Simulation summary

| compound | space group | case | functional | mean atomic volume [Å^3/atom] |
|---|---|---|---|---|
| Sr2CaSnTe3Se | Pm | - | PBEsol | 32 |
| MgCd7SSe7 | P3m1 | (0001) in-plane biaxial strain of -1.5% | r2SCAN+SOC | 28 |
| Ba3Sr3SSe3Te2 | Cm | - | r2SCAN+SOC | 35 |
| InGeGaTe3 | I4mm | (100) in-plane biaxial strain of +2% | r2SCAN+SOC | 29 |
| Cd3HgSeS2Te | Cm | - | PET-MAD-S 1.6 (machine-learned potential) | 29 |
| LaPtI | P-3m1 | (0001) in-plane biaxial strain of +1.5% | rev-vdW-DF2 | 34 |
| Sr2Bi2O2S3 | C2/m | - | PBEsol | 22 |
| MgSc2CSn | P4/mmm | - | BEEF-vdW | 18 |